crystal	system	method	remark	energy of dissociation at 0 K [eV]
the gas-phase dissociation Cr(CO)4(PF3)⁻ → Cr(CO)4 + PF3⁻	-	ωB97M-V//ωB97X-D3(BJ)	not checked against measurements	4.01
gas-phase dissociation Co(CO)2(NO)(NCMe)⁻ (in loosely held pieces) → Co(CO)(NO)(NCMe)⁻ (rearranged) + CO	NCMe: acetonitrile	ωB97M-V//ωB97X-D3(BJ)	not checked against measurements; the double hybrid and the other functionals disagree; the ion may have a lower form; spin-contaminated	1.20
gas-phase dissociation Sn(tBu)(NMe2)2⁺ → Sn(tBu)(NMe2) + NMe2⁺ (rearranged)	-	ωB97M-V//ωB97X-D3(BJ)	not checked against measurements	1.00
gas-phase dissociation Zr(OMe)4(SMe2)⁻ → Zr(OMe)3(SMe2) + OCH3⁻	-	ωB97M-V//ωB97X-D3(BJ)	not checked against measurements; more diffuse functions might bind the anion more; the ion is at best metastable	2.68